DFT results

formula, symmetry, system, method, remark, result
surface dissociation step CH3NCH* + * → CH3NC* + H* on Co/Si-terminated CoSi(100), -, -, rev-vdW-DF2, not checked against measurements, "reaction energy relative to isolated adsorbed species, without coadsorbate interactions 0.31 eV"
"In-Ga-Zn oxide (amorphous, 2:1:2 metal atomic ratio)", -, "O atom (bonded to 2 In and 1 Zn; to 3 In and 1 Zn without the defect; 3.14 Å from the defect) at interstitial H (charge -1; as H on metal; nearest metals Zn at 1.6 Å, In at 2.1 Å, Zn at 2.5 Å, Ga at 2.5 Å and Zn at 3.2 Å)", r²SCAN, such values missed their lab check; a learned potential made the glass; usually not the lowest form at this charge; includes a lasting rearrangement of the glass, electric quadrupole coupling constant C_Q of the O-17 nucleus 4.41 MHz; EFG tensor asymmetry 0.75
α-cristobalite SiO2(101) surface with a single-silanol density of 4.9 nm⁻², -, "reaction O-SiMe3* + InMe3 → O-InMe2* + SiMe4 (inhibitor's displacement; following O-H* + SiMe3(NMe2) → O-SiMe3* + HNMe2; the grafted Si is bonded to one O of the surface), 1.63 nm² supercell", r²SCAN+rVV10, -, Bader partial charge of the reacting oxygen atom at the transition state -1.67 e; Bader partial charge of the reacting silicon atom at the transition state 2.92 e; Bader partial charge of the reacting indium atom at the transition state 1.31 e; Bader partial charge of the reacting carbon atom at the transition state -0.59 e
gas-phase dissociative electron attachment e⁻ + SnMeBr → SnBr⁻ + CH3, -, -, B2GP-PLYP-D3(BJ)//ωB97X-D3(BJ), not checked against measurements, thermochemical threshold at 0 K 0.94 eV
"amorphous MoO3 with an OH density of 4.1 nm⁻², as a model of native Mo oxide", -, "MoCl5 adsorbed on a full inhibitor layer of 3-hexyne (bound by hexyne + H* → C6H11*; 2.7 per nm²), surface cell area 1.46 nm²", r²SCAN+rVV10, one patch of a glass that a learned potential made, "shortest adsorbate–surface Mo–O distance (Mo of the adsorbate, O of the surface) 2.06 Å; height of the precursor Mo atom above the topmost heavy atom of the undisturbed layer -2.4 Å; q_Bader of the adsorbed molecule -0.13 e"
"SiI2 on Si-terminated RhSi(011) (MnP prototype, axes b < a < c)", -, -, optB88-vdW//rev-vdW-DF2, "the same calculation in rev-vdW-DF2 missed its lab check on binding energies; some starts fell apart, so it may be short-lived", harmonic Gibbs free energy of adsorption at 10 Pa and 200 °C -1.62 eV; harmonic Gibbs free energy of adsorption at 10 Pa and 300 °C -1.35 eV; harmonic Gibbs free energy of adsorption at 10 Pa and 400 °C -1.08 eV
reaction Ru(C2H5)Cp(CO)2* → Ru(C2H4)Cp(CO)2* + H* on Ru(0001), -, -, optB88-vdW//rev-vdW-DF2, the same calculation in rev-vdW-DF2 missed its lab check, "intrinsic activation energy of the surface step, from the adsorbed reactant 0.76 eV; transition-state level on the energy profile, with the gas-phase reactant as zero -1.88 eV"
the reaction MoCl4(g) + 2/3 B2H6(g) → Mo(s) + 4/3 BCl3(g) + 2 H2(g), -, -, rev-vdW-DF2, "this method missed its lab check, putting depositions too far uphill", "electronic energy change of the reaction, ΔE -1.39 eV; reaction free energy ΔG(T = 200 °C, p_i = 1 bar for each gas) -2.38 eV; reaction free energy ΔG(T = 300 °C, p_i = 1 bar for each gas) -2.54 eV; reaction free energy ΔG(T = 400 °C, p_i = 1 bar for each gas) -2.70 eV"
gaseous SnMe3(CH2Ph)⁺, -, "doublet, cation of: (benzyl)trimethyltin", ωB97X-D3(BJ), -, ZPVE 6.199 eV
perovskite-phase BaZrO3, -, "T = 0 K, single domain, constant-strain conditions, stress-free I4/mcm geometry, pseudo-cubic c ≥ b ≥ a", r²SCAN+rVV10 with its own Born charges and ε∞, its symmetry isn't settled, static ε_r (E ∥ a) 46.7; b-axis static k value 47.0; static permittivity ε_c 46.3
rearranged OH-terminated amorphous InGaZnO4 with 1.7 OH/nm² replaced by Br, -, "reaction OH(surface) + 1/2 Br2(g) → Br(surface) + 1/2 O2(g) + 1/2 H2(g), 1.16 nm² supercell", RPBE//r²SCAN+rVV10, not checked against measurements; one patch of a glass that a learned potential made, "cumulative average reaction energy up to this coverage, starting from zero 1.03 eV"
O vacancy with added F near the amorphous HfO2/amorphous InGa3Zn2O8 interface, -, "6.3 Å deep in a-InGa3Zn2O8, measured from interface 1", HISS, one site in one model; a nearby site is lower; a lower state of another sort isn't counted; a lower structure may be missing; includes a wider rearrangement of the stack; not checked against measurements, "ΔE of the passivation reaction with F2 molecules as reference, E_F = midgap of a-InGa3Zn2O8 (ΔE < 0 exothermic) -4.86 eV; DFT reaction energy of HF passivation with 1/2 H2 by-product, E_F at mid-gap in amorphous InGa3Zn2O8 (negative values exothermic) -1.82 eV"
LiPtGa2 intermetallic, "Fm-3m, cubic", -, PBEsol + Boltzmann transport with electron-phonon scattering, the same calculation in r2SCAN missed its lab check on Hall coefficients for a constant mean free path, ordinary low-field Hall coefficient R_H at 295 K (negative for electrons) 1.21 ×10⁻¹⁰ m³/C; phonon-limited Hall mobility μ_H at 295 K 12 cm²/Vs
gas-phase dissociative electron attachment e⁻ + CuCp(C2H4) → Cu(C2H4)⁻ (as loosely held pieces) + Cp, -, -, ωB97M-V//ωB97X-D3(BJ), not checked against measurements, thermochemical threshold at 0 K 2.80 eV
reaction of Si(NH2)(NHSiH3)3 with H3PO4 in aqueous solution to form SiH3(NH2) and Si(NH2)(NHSiH3)2(OP(O)(OH)2), -, "un-ionized molecules at 1 M in pure water, without explicit solvation", LC-ωPBE-D3(BJ)/SMD//B3LYP-D4, checked against only a few measurements, free-energy change ΔG from reactants to products at 25 °C -60.6 kJ mol⁻¹
gas-phase dissociation Rh(hfac)(cod) → Rh(cod) + hfac, -, "cod: 1,5-cyclooctadiene, hfac: hexafluoroacetylacetonato", PBE0-D3(BJ)//ωB97X-D3(BJ), not checked against measurements, bond dissociation energy at 0 K 4.65 eV